First-principles data

compound; case; method; remark; initial-state O 1s binding energy relative to the average for oxygen in the defect-free film [eV]; initial-state O 1s core-level binding energy shift relative to the same atom in the defect-free structure [eV]
amorphous ternary oxide containing gallium and zinc in a mole ratio of 5 to 1; "O atom (bonded to 2 Ga and 1 Zn; 3.30 Å from the defect) at interstitial H (charge -1; as a hydroxyl; nearest metals Ga at 2.4 Å, Ga at 2.6 Å, Zn at 2.7 Å, Ga at 3.0 Å and Ga at 3.2 Å)"; r2SCAN meta-GGA; "not checked against measurements; a learned potential made the glass; metals trap two of the electrons; includes a lasting rearrangement of the glass; without the cell's charged background, about 0.2 eV higher per unit of positive charge; with the core hole its sign may differ"; -0.36; -0.03
amorphous phase of In-Ga-Zn-O with 3:1:1 cation stoichiometry; "O atom (bonded to 3 In and 1 Ga; 3.16 Å from the defect) at an O vacancy (charge 0; the missing O was bonded to 2 In and 2 Zn; nearest metals Zn at 1.4 Å, Zn at 1.5 Å, In at 2.4 Å, In at 2.6 Å and Zn at 3.6 Å)"; r2SCAN meta-GGA; "not checked against measurements; a learned potential made the glass; with the core hole its sign may differ"; -0.17; 0.09
amorphous In-Ga-Zn oxide (In:Ga:Zn = 1:2:1); "O atom (of a hydroxyl; neighbours Ga at 1.89 Å (which has 5 O), Zn at 2.00 Å (4 O); H at 0.976 Å; 0.98 Å from the defect) at interstitial H (charge +1; as a hydroxyl; nearest metals Ga at 2.4 Å, Zn at 2.6 Å, Ga at 2.7 Å, Ga at 3.3 Å and In at 3.4 Å)"; r2SCAN meta-GGA; "not checked against measurements; a learned potential made the glass; without the cell's charged background, about 0.2 eV higher per unit of positive charge; with the core hole its sign may differ"; 1.18; 1.39
amorphous ternary oxide containing gallium and zinc in a mole ratio of 2 to 1; "O atom (bonded to 3 Ga; to 2 Ga and 1 Zn without the defect; 2.77 Å from the defect) at interstitial H (charge +1; as a hydroxyl; nearest metals Ga at 2.4 Å, Ga at 2.5 Å, Zn at 2.5 Å, Ga at 2.6 Å and Ga at 3.4 Å)"; r2SCAN meta-GGA; "not checked against measurements; a learned potential made the glass; includes a lasting rearrangement of the glass; without the cell's charged background, about 0.2 eV higher per unit of positive charge; with the core hole its sign may differ"; 0.08; -0.12
amorphous ternary oxide containing indium and gallium in a mole ratio of 1 to 2; "O atom (bonded to 2 In and 2 Ga; 3.44 Å from the defect) at interstitial H (charge -1; as a hydroxyl; nearest metals Ga at 2.4 Å, In at 2.7 Å, Ga at 2.8 Å, Ga at 3.1 Å and Ga at 3.2 Å)"; r2SCAN meta-GGA; "not checked against measurements; a learned potential made the glass; metals trap two of the electrons, and in HSE06 such forms are almost never as stable as charge +1; includes a lasting rearrangement of the glass; without the cell's charged background, about 0.2 eV higher per unit of positive charge; with the core hole its sign may differ"; 0.45; 0.41
amorphous ternary oxide containing indium and zinc in a mole ratio of 1 to 3; "O atom (bonded to 5 Zn; to 4 Zn without the defect; 3.18 Å from the defect) at interstitial H (charge -1; as H on metal; nearest metals Zn at 1.6 Å, In at 1.9 Å, Zn at 2.7 Å, Zn at 3.0 Å and Zn at 3.1 Å)"; r2SCAN meta-GGA; "not checked against measurements; a learned potential made the glass; usually not the lowest form at this charge; without the cell's charged background, about 0.2 eV higher per unit of positive charge; with the core hole its sign may differ"; 0.30; 0.35
amorphous ternary oxide containing indium and zinc in a mole ratio of 1 to 5; "O atom (bonded to 1 In and 3 Zn; 3.99 Å from the defect) at interstitial H (charge -1; as H on metal; nearest metals Zn at 1.7 Å, Zn at 1.7 Å, Zn at 2.9 Å, Zn at 3.1 Å and Zn at 3.2 Å)"; r2SCAN meta-GGA; "not checked against measurements; a learned potential made the glass; usually not the lowest form at this charge; without the cell's charged background, about 0.2 eV higher per unit of positive charge; with the core hole its sign may differ"; -0.58; 0.06
amorphous ternary oxide containing indium and zinc in a mole ratio of 5 to 1; "O atom (bonded to 4 In; 2.97 Å from the defect) at an O vacancy holding two H (charge 0; as two H on metals; the missing O was bonded to 3 In; nearest metals In at 1.8 Å, In at 2.2 Å, In at 2.3 Å, In at 3.1 Å and In at 3.3 Å)"; r2SCAN meta-GGA; "not checked against measurements; a learned potential made the glass; includes a lasting rearrangement of the glass; with the core hole its sign may differ"; 0.11; -0.06
amorphous ternary oxide containing indium and gallium in a mole ratio of 1 to 1; "O atom (bonded to 3 Ga; 2.98 Å from the defect) at interstitial H (charge +1; as a hydroxyl; nearest metals Ga at 2.5 Å, In at 2.6 Å, Ga at 2.6 Å, Ga at 2.7 Å and In at 2.8 Å)"; r2SCAN meta-GGA; "not checked against measurements; a learned potential made the glass; includes a lasting rearrangement of the glass; without the cell's charged background, about 0.2 eV higher per unit of positive charge; with the core hole its sign may differ"; 0.12; 0.01
amorphous ternary oxide containing indium and gallium in a mole ratio of 1 to 5; "O atom (bonded to 2 In and 1 Ga; 2.76 Å from the defect) at an O vacancy holding one H (charge -1; as H on metal; the missing O was bonded to 3 Ga; nearest metals Ga at 1.7 Å, Ga at 1.8 Å, Ga at 2.2 Å, In at 3.2 Å and Ga at 3.4 Å)"; r2SCAN meta-GGA; "not checked against measurements; a learned potential made the glass; metals trap two of the electrons, and in HSE06 such forms are almost never as stable as charge +1; without the cell's charged background, about 0.2 eV higher per unit of positive charge; with the core hole its sign may differ"; -0.33; 0.21
amorphous ternary oxide containing gallium and zinc in a mole ratio of 1 to 1; "O atom (bonded to 2 Ga and 2 Zn; 2.60 Å from the defect) at an O vacancy (charge +2; the missing O was bonded to 2 Ga and 2 Zn; nearest metals Ga at 2.2 Å, Zn at 2.4 Å, Zn at 2.5 Å, Ga at 2.6 Å and Ga at 3.2 Å)"; r2SCAN meta-GGA; "not checked against measurements; a learned potential made the glass; without the cell's charged background, about 0.2 eV higher per unit of positive charge; with the core hole its sign may differ"; 0.54; 0.49
amorphous In-Ga-Zn oxide (In:Ga:Zn = 5:1:3); "O atom (bonded to 1 In, 1 Ga and 2 Zn; 3.27 Å from the defect) at interstitial H (charge -1; as a hydroxyl; nearest metals Zn at 2.3 Å, In at 2.6 Å, Ga at 2.8 Å, In at 2.9 Å and Zn at 3.0 Å)"; r2SCAN meta-GGA; "not checked against measurements; a learned potential made the glass; it may ionize in a larger cell; metals trap two of the electrons, and in HSE06 such forms are almost never as stable as charge +1; without the cell's charged background, about 0.2 eV higher per unit of positive charge; with the core hole its sign may differ"; 0.26; 0.08
amorphous phase of In-Ga-Zn-O with 4:1:1 cation stoichiometry; "O atom (bonded to 3 In and 1 Ga; 3.18 Å from the defect) at interstitial H (charge -1; as a hydroxyl; nearest metals In at 2.6 Å, In at 2.7 Å, In at 2.8 Å, Zn at 3.2 Å and In at 3.2 Å)"; r2SCAN meta-GGA; "not checked against measurements; a learned potential made the glass; it may ionize in a larger cell; metals trap two of the electrons, and in HSE06 such forms are almost never as stable as charge +1; without the cell's charged background, about 0.2 eV higher per unit of positive charge; with the core hole its sign may differ"; 0.39; 0.05
amorphous In-Ga oxide (In:Ga = 2:1); "O atom (bonded to 3 In; 3.81 Å from the defect) at two interstitial H from a split H2 (charge 0; as one H on metal and a hydroxyl; the metals nearest to either H are In at 1.8 Å, Ga at 2.6 Å, In at 2.7 Å, In at 2.7 Å and In at 2.8 Å)"; r2SCAN meta-GGA; "not checked against measurements; a learned potential made the glass; with the core hole its sign may differ"; 0.07; 0.05
amorphous phase of In-Ga-Zn-O with 2:1:1 cation stoichiometry; "O atom (bonded to 2 In and 1 Ga; 2.76 Å from the defect) at an O vacancy (charge +2; the missing O was bonded to 2 Ga and 1 Zn; nearest metals Ga at 1.8 Å, Zn at 1.9 Å, Ga at 2.7 Å, Ga at 2.7 Å and Ga at 3.4 Å)"; r2SCAN meta-GGA; "not checked against measurements; a learned potential made the glass; without the cell's charged background, about 0.2 eV higher per unit of positive charge; with the core hole its sign may differ"; -0.06; 0.14
amorphous In-Ga-Zn oxide (In:Ga:Zn = 1:3:2); "O atom (bonded to 2 Ga and 1 Zn; to 2 Ga and 2 Zn without the defect; 3.93 Å from the defect) at interstitial H (charge -1; as H on metal; nearest metals Ga at 1.6 Å, Zn at 1.8 Å, Ga at 3.1 Å, In at 3.2 Å and Ga at 3.3 Å)"; r2SCAN meta-GGA; "not checked against measurements; a learned potential made the glass; usually not the lowest form at this charge; without the cell's charged background, about 0.2 eV higher per unit of positive charge; with the core hole its sign may differ"; -0.34; -0.25
amorphous ternary oxide containing indium and zinc in a mole ratio of 2 to 1; "O atom (bonded to 4 In; 3.12 Å from the defect) at an O vacancy holding one H (charge +1; as H on metal; the missing O was bonded to 3 In and 1 Zn; nearest metals Zn at 2.0 Å, In at 2.1 Å, In at 2.2 Å, In at 2.8 Å and In at 3.5 Å)"; r2SCAN meta-GGA; "not checked against measurements; a learned potential made the glass; without the cell's charged background, about 0.2 eV higher per unit of positive charge; with the core hole its sign may differ"; 0.26; -0.04
amorphous ternary oxide containing gallium and zinc in a mole ratio of 1 to 5; "O atom (bonded to 4 Zn; 3.96 Å from the defect) at an O vacancy holding one H (charge +1; as H on metal; the missing O was bonded to 4 Zn; nearest metals Zn at 1.6 Å, Zn at 2.0 Å, Zn at 2.1 Å, Zn at 2.9 Å and Zn at 3.5 Å)"; r2SCAN meta-GGA; "not checked against measurements; a learned potential made the glass; without the cell's charged background, about 0.2 eV higher per unit of positive charge; with the core hole its sign may differ"; -0.10; -0.02
amorphous phase of In-Ga-Zn-O with 1:4:1 cation stoichiometry; "O atom (bonded to 1 In, 1 Ga and 1 Zn; 3.38 Å from the defect) at interstitial H (charge -1; as a hydroxyl; nearest metals Ga at 2.5 Å, In at 2.7 Å, In at 2.8 Å, In at 3.2 Å and Ga at 3.2 Å)"; r2SCAN meta-GGA; "not checked against measurements; a learned potential made the glass; metals trap two of the electrons, and in HSE06 such forms are almost never as stable as charge +1; without the cell's charged background, about 0.2 eV higher per unit of positive charge; with the core hole its sign may differ"; -0.29; 0.04
glassy In2O3; "O atom (bonded to 3 In; to 4 In without the defect; 3.04 Å from the defect) at interstitial H (charge -1; as H on metal; nearest metals In at 1.9 Å, In at 2.1 Å, In at 2.9 Å, In at 3.3 Å and In at 3.4 Å)"; r2SCAN meta-GGA; "not checked against measurements; a learned potential made the glass; usually not the lowest form at this charge; without the cell's charged background, about 0.2 eV higher per unit of positive charge; with the core hole its sign may differ"; -0.28; -0.29
amorphous ternary oxide containing indium and zinc in a mole ratio of 1 to 2; "O atom (bonded to 1 In and 3 Zn; 2.85 Å from the defect) at an O vacancy holding two H (charge 0; as two H on metals; the missing O was bonded to 1 In and 3 Zn; nearest metals Zn at 1.8 Å, In at 1.8 Å, Zn at 2.2 Å, Zn at 2.7 Å and In at 3.2 Å)"; r2SCAN meta-GGA; "not checked against measurements; a learned potential made the glass; with the core hole its sign may differ"; -0.22; -0.13
amorphous In-Ga-Zn oxide (In:Ga:Zn = 1:1:4); "O atom (bonded to 1 In and 3 Zn; 3.05 Å from the defect) at an O vacancy holding one H (charge +1; as H on metal; the missing O was bonded to 1 In and 2 Zn; nearest metals Zn at 1.7 Å, Zn at 1.7 Å, Zn at 2.8 Å, In at 3.0 Å and In at 3.3 Å)"; r2SCAN meta-GGA; "not checked against measurements; a learned potential made the glass; includes a lasting rearrangement of the glass; without the cell's charged background, about 0.2 eV higher per unit of positive charge; with the core hole its sign may differ"; -0.01; -0.26
amorphous phase of In-Ga-Zn-O with 3:2:1 cation stoichiometry; "O atom (bonded to 2 In and 1 Ga; to 2 In, 1 Ga and 1 Zn without the defect; 1.80 Å from the defect) at interstitial H (charge -1; as a hydroxyl; nearest metals Zn at 2.4 Å, Ga at 2.4 Å, Ga at 2.5 Å, Ga at 2.7 Å and In at 2.9 Å)"; r2SCAN meta-GGA; "not checked against measurements; a learned potential made the glass; metals trap two of the electrons, and in HSE06 such forms are almost never as stable as charge +1; includes a lasting rearrangement of the glass; without the cell's charged background, about 0.2 eV higher per unit of positive charge; with the core hole its sign may differ"; -0.30; 0.17
amorphous ternary oxide containing indium and zinc in a mole ratio of 1 to 1; "O atom (bonded to 3 In and 1 Zn; 2.89 Å from the defect) at an O vacancy holding two H (charge 0; as two H on metals; the missing O was bonded to 2 In and 2 Zn; nearest metals Zn at 2.0 Å, In at 2.1 Å, Zn at 2.5 Å, In at 2.7 Å and In at 3.4 Å)"; r2SCAN meta-GGA; "not checked against measurements; a learned potential made the glass; the structure isn't a minimum in HSE06; with the core hole its sign may differ"; -0.02; 0.00